Calculated properties

Task: estimate the DFT (PBEsol) result for a neutral vanadium antisite on the Mo site in MoVN₂ (space group P-3m1) (36-atom cell).
Answer: DOS within ~0.4 eV of EF 0.460 states/eV per atom